Computed values

hybrid DFT (HSE06) run on tetragonal As1 Ba1 F1 Zn1 (space group #129), carbon atom occupying an arsenic lattice site (remark: further charges may be stable) finished: transition level ε(-/0) measured from the VBM = 0.46 eV, transition level ε(-/0) measured down from the CBM = 0.55 eV
hybrid DFT (HSE06) run on CaBiO3 (space group R3), (10-17) surface, ending in CaO over O, from the bulk band edges finished: ionization energy = 6.11 eV